According to r2SCAN, orthorhombic TaSbV2O10 (Amm2, no. 38) has a mean high-frequency relative permittivity of 4.650 and an orientationally averaged refractive index in the long-wavelength limit of 2.156. According to LDA, AcCuF6 (C2/m) (at 2.5 GPa) has a maximum site-projected spin moment of 1.041 μB. According to LDA (VWN), tetragonal FeIr3 (P4/mmm, no. 123) (+3.6% equibiaxial strain in (110)) has a near-Fermi-level density of states (DOS, window half-width ≈ 0.4 eV) of 1.176 states/eV per atom and a maximum site-projected spin moment of 2.393 μB. At the r2SCAN level, orthorhombic RuRhPtAl3 (Amm2, no. 38) (-3% equibiaxial strain in (001)) shows a frequency of the lowest Γ-point optical mode (negative values denote imaginary frequencies) of 115.7 cm⁻¹. According to r2SCAN+D3(BJ), TiP2O6F2 (P-3m1) (-1.5% biaxial strain in the (0001) plane) (remark: without LO-TO splitting) has a top zone-centre optical mode of 1202 cm⁻¹. At the HSE06 level, trigonal Sc2BAlN4 (P3m1, no. 156) shows a frequency of the lowest Γ-point optical mode (negative values denote imaginary frequencies) of -203.3 cm⁻¹. According to r2SCAN, GaAlP2 (C2/m) (at 0.5 GPa) (remark: doubtful) has a static k value of 11.4. According to PBEsol, CdSiN2 (R-3m) (on the lattice of CdCN2) has a near-Fermi-level density of states (DOS, window half-width ≈ 0.2 eV) of 0.171 states/eV per atom and an average Fermi velocity of 3.133 10⁵ m/s.